Calculated properties

Task: estimate the MACE-MPA-0 (machine-learned potential) result for the (11-20) surface of CdAl4As4Se (space group R3m) (8.1 Å film).
Answer: surface formation energy 0.53 J/m^2